DFT results

[r2SCAN] Ni3Si [Pm-3m], slip by 1/2[1-10] on (111), between atomic planes 2.00 Å apart (remark: not checked against measurements; this method probably overstates the magnetism): unstable SFE with both in-plane and out-of-plane relaxation = 926 mJ/m², normalized displacement at the GSFE curve maximum, with sideways relaxation also allowed = 0.7
[harmonic transition-state theory on r2SCAN+rVV10//rev-vdW-DF2] the reaction Rh(CH2CHCH2)2(CH2CHCH)* → Rh(CH2CHCH2)2* + CH2CHCH* on Rh(211) (remark: the same calculation in rev-vdW-DF2 missed its lab check on barriers; the saddle is mainly another motion than the bond's breaking; the slab's lower magnetic state isn't used): decadic logarithm of the forward rate coefficient in s⁻¹ at 200 °C = 11.3, decadic logarithm of the forward rate coefficient in s⁻¹ at 300 °C = 11.6, decadic logarithm of the forward rate coefficient in s⁻¹ at 400 °C = 11.8, log₁₀(k_−1/s⁻¹), reverse step, per site with θ = 1 for each reacting adsorbate, T = 300 °C = 6.7